DFT results

Q: What does HSE06 give for TaIrGe [F-43m]?
A: The net spin moment is 0.0 μB per atom.

Q: What does r²SCAN give for Y3Ni2Be3Si3 [Imm2] (remark: the magnetic order is undecided)?
A: The net spin moment is 0.1 μB per atom.

Task: estimate the r2SCAN+rVV10 result for Ir<sub>6</sub>Ga<sub>2</sub>B [I4/m].
Answer: net spin moment 0.0 μB per atom

Q: What does r²SCAN give for Na<sub>2</sub>Sn<sub>2</sub>S<sub>3</sub> [I2<sub>1</sub>3]?
A: The net spin moment is 0.0 μB per atom.

Q: What does r²SCAN give for Hf5O2N5 [C2/m]?
A: The net spin moment is 0.0 μB per atom.

Q: What does r²SCAN give for Ag<sub>2</sub>Ru<sub>3</sub>Te<sub>7</sub> [Pmn2<sub>1</sub>]?
A: The net spin moment is 0.0 μB per atom.

Task: estimate the r²SCAN result for Ni<sub>5</sub>Cu<sub>2</sub>Be<sub>5</sub>Zn<sub>2</sub> [P4/mmm].
Answer: net spin moment 0.0 μB per atom

Task: estimate the optB86b-vdW result for ReB2-type WB<sub>2</sub>.
Answer: net spin moment 0.0 μB per atom

Task: estimate the r²SCAN result for Tl<sub>2</sub>AgBrCl<sub>2</sub> [Pnma].
Answer: net spin moment 0.0 μB per atom

Task: estimate the r²SCAN result for CdAl<sub>2</sub>GeP<sub>4</sub> [I-42m].
Answer: net spin moment 0.0 μB per atom

Q: What does r2SCAN+rVV10 give for ScSbSe<sub>3</sub> [P6<sub>3</sub>/m]?
A: The net spin moment is 0.0 μB per atom.

Q: What does r²SCAN give for MgThSe<sub>3</sub> [Cmcm]?
A: The net spin moment is 0.0 μB per atom.

Task: estimate the r²SCAN result for CsHgSb [I4/mmm].
Answer: net spin moment 0.0 μB per atom

Q: What does r²SCAN give for ScTi<sub>2</sub>Ru<sub>3</sub> [P-3m1]?
A: The net spin moment is 0.0 μB per atom.

Q: What does r2SCAN+rVV10 give for BiSbSe<sub>4</sub> [C2/m]?
A: The net spin moment is 0.0 μB per atom.

Q: What does r²SCAN give for Al<sub>6</sub>As<sub>4</sub>O<sub>15</sub> [P-1]?
A: The net spin moment is 0.0 μB per atom.

Task: estimate the r2SCANh result for Hg<sub>8</sub>ZrTi<sub>7</sub>O<sub>24</sub> [R3].
Answer: net spin moment 0.0 μB per atom

Task: estimate the r²SCAN result for La4TiNb3VO15 [C2/m].
Answer: net spin moment 0.0 μB per atom

Task: estimate the r²SCAN result for Zr<sub>2</sub>TaNb<sub>6</sub>Pb [P4/mmm].
Answer: net spin moment 0.0 μB per atom

Task: estimate the r²SCAN result for ThCr2Si2-type LaIr<sub>2</sub>Si<sub>2</sub>.
Answer: net spin moment 0.0 μB per atom

Q: What does r²SCAN give for OsTc<sub>3</sub>N<sub>2</sub> [P6<sub>3</sub>/mmc]?
A: The net spin moment is 0.0 μB per atom.

Task: estimate the r²SCAN result for LuGaO<sub>3</sub> [R-3].
Answer: net spin moment 0.0 μB per atom

Q: What does r²SCAN give for HfGe [Cmcm]?
A: The net spin moment is 0.0 μB per atom.

Q: What does r²SCAN give for Fe3Pt [Immm]?
A: The net spin moment is 2.3 μB per atom.
In the lab, Fe3Pt (Cu3Au (L1_2) type, ordered, Pm-3m) shows a saturation moment per atom of 2.2 μB (extrapolated to 0 K, magnetization).

Task: estimate the PBEsol result for Zn<sub>2</sub>SiO<sub>4</sub>-I.
Answer: net spin moment 0.0 μB per atom

Task: estimate the PBEsol result for TaReN2 [P-6m2].
Answer: net spin moment 0.0 μB per atom

Task: estimate the r2SCAN+D4 result for 2H beta-GaSe.
Answer: net spin moment 0.0 μB per atom

Q: What does r²SCAN give for Sb<sub>2</sub>O<sub>5</sub> [C2/c]?
A: The net spin moment is 0.0 μB per atom.

Task: estimate the vdW-DF3-opt2 result for Na<sub>2</sub>Li<sub>4</sub>GeSbS<sub>2</sub> [I-4m2].
Answer: net spin moment 0.0 μB per atom

Q: What does r2SCAN+rVV10 give for N-phase NaNbO<sub>3</sub>?
A: The net spin moment is 0.0 μB per atom.

Q: What does PBEsol give for Hf<sub>2</sub>NH [P-3m1]?
A: The net spin moment is 0.0 μB per atom.

Q: What does HSE06 give for rock-salt ZnS?
A: The net spin moment is 0.0 μB per atom.